DFT results

Calculations on rhombohedral TiW4 (No. 166) with PBE yield a ρ of 16.23 g/cc, an energy above the convex hull of competing phases of -38 meV atom⁻¹, a cohesive energy per atom of 7.87 eV per atom and a DOS at EF of 0.42 per eV per atom.

With RPBE against the same mixture, we obtain for hexagonal HfCo3B2 (No. 191) (compare: mixture) a RPBE energy relative to the mixture of competing phases of -53 meV atom⁻¹.

Calculations on tetragonal CuNiCl4 (No. 82) with r2SCAN yield a formation energy of -0.74 eV per atom.

With r2SCAN, we obtain for tetragonal La8Y4Pd2In3 (No. 139) a max. atomic moment of 0.17 μB, a magnetisation μ0M of 0.09 T, a magnitude of the spin polarization at the Fermi level of 21 % and an energy by which FM order is favored over the best competing order of 5.4 meV per magnetic atom.